amorphous multicomponent oxide with In, Ga and Zn cations in a mole ratio of 5:1:3, O atom (bonded to 2 In and 1 Ga; 2.71 Å from the defect) at an O vacancy holding one H (charge -1; as H on metal; the missing O was bonded to 3 In and 1 Zn; nearest metals In at 1.6 Å, In at 2.0 Å, Zn at 2.1 Å, In at 2.7 Å and In at 3.4 Å) by r²SCAN (remark: such values missed their lab check; a learned potential made the glass; it may ionize in a larger cell; metals trap two of the electrons, and in HSE06 such forms are almost never as stable as charge +1) -> quadrupole coupling C_Q of ¹⁷O 5.24 MHz, field-gradient asymmetry η 0.23
cubic gallium(III) phosphide, Cr atom occupying a Ga lattice site (Cr_{Ga}), charge -2, spin 5/2, about Td symmetry, nucleus: Ga with 4 P at 2.36 to 2.37 Å, 5.44 Å from the atom with the most spin, mean of 6 alike by DD-PBE0 on HSE06 geometries (remark: the isotropic part lacks core polarization) -> isotropic ⁶⁹Ga hyperfine coupling a 1.26 MHz, axial ⁶⁹Ga hyperfine coupling b (A∥ = a + 2b) 0.09 MHz
CH2CNHCH2* → CH2CNHCH* + H* on Ni(111) by rev-vdW-DF2 (remark: this method missed its lab check) -> activation barrier from the adsorbed reactant 0.52 eV
CuCl(110), reaction Cu* + Cl* + Hdmae(g) → Cu vacancy + Cu(dmae)(g) + HCl(g) (dmae = 2-dimethylaminoethoxide) at a top Cu atom (originally bonded to 3 Cl), 1.60 nm² cell by rev-vdW-DF2//r2SCAN+rVV10 (remark: r2SCAN+rVV10 missed its lab check on which materials etch; the whole slab distorted, so it may not be the real surface) -> overall reaction energy per atom removed 3.34 eV
polar orthorhombic (Pca21) HfO2 with Mg on 3.12% of the cation sites and Nb on 6.25% of the cation sites, stress-free, one quasi-random Hf29Nb2MgO64 cell by r2SCAN+rVV10 (remark: not checked against measurements) -> Hill bulk modulus 220 GPa, Hill shear modulus 117 GPa
gas-phase dissociative electron attachment e⁻ + CoCp(NMe3) → CoCp⁻ + NMe3 by B2GP-PLYP-D3(BJ)//ωB97X-D3(BJ) (remark: not checked against measurements; a structure keeps a stray imaginary mode) -> thermochemical threshold energy at 0 K 0.74 eV
AlH(CH3) adsorbed on Al-terminated Al3Ta(110) precovered with 17.2 Al per nm², 1.4 nm² cell by RPBE//rev-vdW-DF2 (remark: the same calculation in rev-vdW-DF2 missed its lab check on clean surfaces) -> formation energy (against Al(s) and CH4(g)) 0.56 eV, change in adsorption energy from the clean surface (positive if weaker) 0.18 eV
NbAs (I41md), free-standing 1.13 nm thick (112) film, 10 atomic layers, unlike faces with the top one Nb-terminated, with 3.2 H atoms/nm² adsorbed in an ordered layer on the top face by PBEsol on rescaled r2SCAN geometries (remark: this method missed its lab check on elements' work functions) -> work function (mean of the top and bottom faces) 4.26 eV
MgO (Fm-3m), Ti on Mg's site next to interstitial H, charge -1, spin 1, about C3v symmetry, nucleus: O with 6 Mg at 2.07 to 2.13 Å, 4.72 Å from the atom with the most spin, mean of 6 alike by HSE -> principal ¹⁷O hyperfine value (smallest in size) -0.15 MHz, principal ¹⁷O hyperfine value (middle in size) -0.18 MHz, principal ¹⁷O hyperfine value (largest in size) -0.52 MHz, core-polarization part of the isotropic ¹⁷O hyperfine coupling 0.01 MHz
overall reaction WO2Cl2(g) + 3 H2(g) → W(s) + 2 HCl(g) + 2 H2O(g) by rev-vdW-DF2 (remark: this method missed its lab check, putting depositions too far uphill) -> electronic reaction energy 0.78 eV, reaction free energy with each gas at 1 bar (200 °C) 1.00 eV, reaction free energy with each gas at 1 bar (300 °C) 0.97 eV, reaction free energy with each gas at 1 bar (400 °C) 0.95 eV
glassy ZrF4, reaction ZrI3* + F* + HI(g) → ZrI4* + HF(g) at a top Zr atom (originally bonded to 6 F), 1.39 nm² slab cell by RPBE//r2SCAN+rVV10 (remark: not checked against measurements; one site of one small amorphous model) -> reaction energy of the ligand's uptake -1.15 eV
HBr-modified monoclinic HfO2(-111) (0.8 HBr/nm², starting from the bare surface), recoil ejection of Br from the surface, topmost Br, bonded to 3 Hf atoms of the slab, initial velocity along the outward normal, 1.31 nm² supercell, T = 0 K by r²SCAN -> mean length of its Br-Hf bonds to the surface (before the kick) 3.25 Å, Bader charge of the kicked Br (before the kick) -0.70 e, mean Bader charge of the Hf bonded to it (before the kick) 2.61 e